Calculations on the (100) surface of Pb3S2Se in Immm (10.5 Å film) with HSE06 yield a computed Eg (direct) of 0.449 eV. With PBEsol, we obtain for the (001) surface of In2S2Se in C2/c (8.9 Å film) a computed Eg (direct) of 1.630 eV. Calculations on GaRbPH in P3m1 with HSE06 yield a computed Eg (direct) of 2.499 eV. Calculations on Pb₂SrF₆ (100) in Immm (8.3 Å film) with HSE06 yield a computed Eg (direct) of 5.962 eV. Calculations on a (100) film of MgBiS2Br (about 13 Å thick (on the ordered crystal's own axes), with Sb for the outermost Bi) with HSE06 yield a computed Eg (direct) of 2.036 eV. Calculations on a two-dimensional crystal of Mo₂SSeTe₂ in Cm (3 layers) with r2SCAN yield a computed Eg (direct) of 1.095 eV. With HSE12s, we obtain for Mo₂S₃Te in C2/m a computed Eg (direct) of 1.711 eV and a directional harmonic mean hole mass ⟨1/mh*⟩⁻¹ of 0.973 m_e. With PBEsol, we obtain for Pb₄MgSe₅ in C2/m a computed Eg (direct) of 0.686 eV.